Simulation summary

r2SCAN+rVV10 run on Pd₃B (001) on a cubic ZnS (110) substrate (remark: this method failed a lab check: work of separation) finished: ideal work of separation (W_sep) = 1.37 J/m²
r2SCAN+rVV10 run on trigonal La₂O₃ (01-11) on a Ge (111) substrate, lattice match 2 finished: ideal work of separation (W_sep) = 1.49 J/m², shortest distance across the interface = 1.86 angstrom, interface dipole = -2.37 eV
r2SCAN+rVV10 run on BaO (100) on a rhombohedral BaTiO₃ (11-20) substrate finished: ideal work of separation (W_sep) = 0.588 J/m², shortest distance across the interface = 2.56 angstrom, interface dipole = -1.21 eV
r2SCAN+rVV10 run on Fe (110) on a ZnSiN₂ (010) substrate (remark: this method failed a lab check: work of separation) finished: ideal work of separation (W_sep) = 2.80 J/m²
r2SCAN+rVV10 run on RuGa₂ (001) on a RuAl₂ (001) substrate finished: ideal work of separation (W_sep) = 4.35 J/m², shortest distance across the interface = 2.56 angstrom, interface dipole = 0.00904 eV
r2SCAN+rVV10 run on AlInAs₂ (100) [zincblende (110)] on a Na₃AgO₂ (110) substrate finished: ideal work of separation (W_sep) = 1.59 J/m², shortest distance across the interface = 1.69 angstrom, interface dipole = 2.62 eV
r2SCAN+rVV10 run on BaO (100) on a Ca₃PN (110) substrate finished: ideal work of separation (W_sep) = 1.02 J/m², shortest distance across the interface = 2.22 angstrom, interface dipole = -0.546 eV
r2SCAN+rVV10 run on SnO (001) on a DyCl₃ (001) substrate finished: ideal work of separation (W_sep) = 0.141 J/m², shortest distance across the interface = 3.92 angstrom, interface dipole = 0.0663 eV
r2SCAN+rVV10 run on SrCl₂ (111) on a BaMg₂Sb₂ (0001) substrate, lattice match 2 finished: ideal work of separation (W_sep) = 0.230 J/m², shortest distance across the interface = 2.65 angstrom, interface dipole = -0.519 eV
r2SCAN+rVV10 run on Y₃Ge₅ (010) on a Pd₃B (010) substrate finished: ideal work of separation (W_sep) = 2.86 J/m², shortest distance across the interface = 2.41 angstrom, contact potential difference Φ(Y₃Ge₅) − Φ(Pd₃B) = -0.569 eV
r2SCAN+rVV10 run on Mg (0001) on a Pt₂Si (112) substrate, lattice match 4 finished: ideal work of separation (W_sep) = 2.79 J/m², shortest distance across the interface = 2.63 angstrom, contact potential difference Φ(Mg) − Φ(Pt₂Si) = -1.49 eV
r2SCAN+rVV10 run on hexagonal GaN (10-10) on a V₂O₅ (001) substrate finished: ideal work of separation (W_sep) = 0.511 J/m², shortest distance across the interface = 1.95 angstrom, interface dipole = -1.56 eV
r2SCAN+rVV10 run on WSe₂ (0001) on a NaNO₃ (0001) substrate finished: ideal work of separation (W_sep) = 0.176 J/m², shortest distance across the interface = 3.15 angstrom, interface dipole = 0.0173 eV
r2SCAN+rVV10 run on CuAl (11-2) on an AlSb (110) substrate (remark: this method failed a lab check: work of separation) finished: ideal work of separation (W_sep) = 1.41 J/m²
r2SCAN+rVV10 run on HfSiS (001) on a KH (100) substrate (remark: this method failed a lab check: work of separation) finished: ideal work of separation (W_sep) = 0.240 J/m²
r2SCAN+rVV10 run on P63mc ZnO(11-20) on P-4m2 AlGaAs2(112) [zincblende (110)] finished: ideal work of separation (W_sep) = 1.16 J/m², shortest distance across the interface = 1.81 angstrom, interface dipole = 0.288 eV